DFT results

With DFT (PBEsol), we obtain for a neutral Sn-site vacancy in SrAu2ZnSn (space group I-4m2) (supercell size: 25 atoms) an average DOS within approximately ±0.4 eV of the Fermi level of 0.458 states/eV per atom. With DFT (PBEsol), we obtain for IrCo5Ni (space group I4mm) a lowest zone-center optical phonon frequency (negative if imaginary) of 85.97 cm⁻¹. With PET-OMAD-S (machine-learned potential), we obtain for a neutral C-on-S antisite defect in Nb4SnC2S (space group P-6m2) (32-site supercell, all Δμ = 0 relative to the elemental phases) a formation enthalpy of 2.01 eV. With HSE06 hybrid DFT, we obtain for the (001) surface of NbSn2 (space group I4/mmm) (13.9 Å film) an average DOS within approximately ±0.2 eV of the Fermi level of 0.396 states/eV per atom. Calculations on a Ni dopant on a Cu site in LaCuZnGa2 (space group I-4m2) (site fraction 1/5) with PBEsol+DMFT yield a max. long-lived d moment (PM state) of 0.081 μ_B and a largest unscreened (instantaneous) d-shell local moment of 0.999 μ_B. With r2SCAN meta-GGA, we obtain for As substituting for N (next to 2 Nb and 3 Ta) in TaNbN2 (space group P321) (1 in 18) a lattice parameter a of 5.288 Å, a unit cell dimension c of 5.870 Å, an avg. dopant–NN distance (5 neighbors) of 2.387 Å and a relative change in mean atomic volume of 3.888 %. With MACE-MPA-0 (machine-learned potential), we obtain for a neutral Ga-on-Y antisite defect in SrYZn2Ga2 (space group P-3m1) (24-site supercell, all Δμ = 0 relative to the elemental phases) a formation enthalpy of 2.22 eV. With DFT (PBEsol), we obtain for the (100) Cd5Se2Te3 surface (space group Imm2) (t_film = 6.7 Å) an electron affinity of 3.91 eV.